DFT results

The etch step (*O)SiF3 + H2O(g) → *OH + SiF3(OH)(g) (H2O breaking the last Si-O back bond; once the site has reacted with 1 HF) on hydroxylated low-quartz SiO2(0001) with 9.7 geminal Si-OH per nm² (1.44 nm² slab cell) was studied in ωB97M-V//r²SCAN+rVV10 with a CCSD(T) cluster correction (remark: r2SCAN+rVV10 missed its lab check on barriers), where its activation barrier (from the adsorbed state) equals 1.34 eV, its transition-state energy (relative to the separated reactants) equals 1.07 eV, its reverse barrier (from the adsorbed products) equals 1.39 eV and its overall barrier (largest rise from any state to a later one, desorption included) equals 1.34 eV.

The reaction Si2H6(g) → SiH3* + SiH3* (dissociative adsorption) at the two atoms of one dimer (bare Si and bare Si) on Si(001)-(2×1):Br surface, apart from the reacting sites (in-plane supercell area 2.36 nm²) was studied in rev-vdW-DF2//r²SCAN+rVV10 (remark: r2SCAN+rVV10 missed its lab check on barriers), where its activation barrier (from the adsorbed state) equals 0.74 eV, its transition-state energy (relative to the separated reactants) equals 0.16 eV, its reverse barrier equals 2.46 eV and its overall barrier (largest rise from any state to a later one) equals 0.74 eV.